Calculated properties

At the DFT (r2SCAN) level, a (103) slab of SrFeCoGe2 (I-4m2, #119) (outermost layer half a layer of Fe, subsurface Ge and, on the other side, outermost layer half a layer of Fe, subsurface Co) shows an average surface energy of 1.03 J m-2 and a mean tensile surface stress τ (in-plane average) of 0.6 N/m.
At the DFT (r2SCAN) level, a (110) slab of TmNi4Au (F-43m, #216) (outermost layer 2 Ni, subsurface TmNi2Au) shows an E_vac − E_F of 4.12 eV.
According to DFT (r2SCAN), the (100) surface of YRh2 (Fd-3m) (ending in half a plane of Y over 2 Rh) has a tensile surface stress τ averaged over in-plane directions of 1.7 N/m.
According to DFT (r2SCAN), one aluminum and one copper atom with their lattice sites swapped in UCu4Al8 (I4/mmm, #139) (charge: 0) has a formation energy of a close antisite pair of 0.46 eV.
At the DFT (r2SCAN) level, a neutral oxygen vacancy defect in Ca2FeAlPO3 (P4/nmm, #129) (4f position, fractional coordinates 0.75, 0.25, 0.29, O-rich chemical potential) shows a formation energy of the unrelaxed defect of 6.62 eV and a change in net magnetisation of 0.1 μ_B.
According to r²SCAN with HSE06 band edges, a gold vacancy defect in NaAu(IO3)4 (P1, #1) (at the chemical potentials of the host's decomposition phases) (remark: further charges may be stable) has a ΔE_f(q = -3) with the Fermi energy at the VBM of 9.37 eV.
At the r²SCAN with HSE06 band edges level, Mo vacancy in Mg2Mo3O8 (P63mc) shows a number of unpaired electrons in the +2 charge state of 0.00, a number of unpaired electrons in the +1 charge state of 1, a number of unpaired electrons in the 0 charge state of 0.00, a number of unpaired electrons in the -1 charge state of 1 and a number of unpaired electrons in the -2 charge state of 0.00.
According to r²SCAN with HSE06 band edges, La on Ca's site in Ca3Cu2Zn2As4 (P-3m1) (site 1a at 0 0 0) has a number of unpaired electrons in the +1 charge state of 0.00 and a number of unpaired electrons in the 0 charge state of 1.
At the DFT (r2SCAN) level, one bismuth and one iridium atom with their lattice sites swapped in Bi5Ir2O12 (C2/m, #12) (charge: 0) shows a formation energy of a close antisite pair of 1.37 eV.
According to hybrid DFT (HSE06), a substitutional chlorine impurity at the oxygen site in ZnSc2O4 spinel has a donor level (+1/0) above E_v of 4.85 eV and a donor level (+1/0) below E_c of 0.03 eV.
According to hybrid DFT (HSE06), a substitutional chlorine impurity at the oxygen site in wollastonite (calcium metasilicate) (P-1, #2) (lattice site 2i, frac. coords [0.24, 0.63, 0.52]) has a transition level (+1/−1) above E_v of 4.97 eV and a transition level (+1/−1) below E_c of 1.70 eV.
According to DFT (r2SCAN), a (10-11) slab of LaScGa2Al2 (P-3m1, #164) (outermost layer Ga, subsurface Al) has an E_vac − E_F of 4.00 eV.
At the DFT (r2SCAN) level, a (100) slab of CaRhSn2 (Cmcm, #63) (outermost layer CaRhSn2, subsurface CaRhSn2) shows a surface energy σ of 1.04 J m-2.
At the DFT (r2SCAN) level, the (110) surface of ZnSO4 (Pnma) (ending in O over O) shows an occupied surface-state energy relative to the VBM of 0.21 eV, an unoccupied surface-state depth (E_c − E_ss) of 0.31 eV and a tensile surface stress τ averaged over in-plane directions of 0.9 N/m.
According to r²SCAN+rVV10 with HSE06 band edges, an oxygen vacancy defect in C8H12Br2O4 (P2_1/c, #14) (Wyckoff position 4e at (0.12, 0.07, 0.11), chemical potentials fixed by the host's decomposition products) (remark: Its formation energy is below zero at every Fermi level, so either the crystal takes up this defect in bulk, or a competing phase that would limit it isn't listed) has a ΔE_f(q = +1) with the Fermi energy at the VBM of -0.11 eV, a ΔE_f(q = 0) with the Fermi energy at the VBM of -0.51 eV, a ΔE_f(q = -1) with the Fermi energy at the VBM of 4.11 eV and a ΔE_f(q = -2) with the Fermi energy at the VBM of 9.87 eV.
According to DFT (r2SCAN), a random alloy of Co2MnSi0.5Sn0.5 (Fm-3m) has an average sphere-integrated spin moment magnitude per Co atom of 1.05 μ_B, an average sphere-integrated spin moment magnitude per Mn atom of 3.19 μ_B, an average sphere-integrated spin moment magnitude per Si atom of 0.07 μ_B and an average sphere-integrated spin moment magnitude per Sn atom of 0.05 μ_B.